DFT results

Crystal  Space group  Method  Lowest optical-branch frequency at the BZ center (negative for an imaginary mode) [cm^-1]
AgInAu2  Pmm2  HSE06  55.27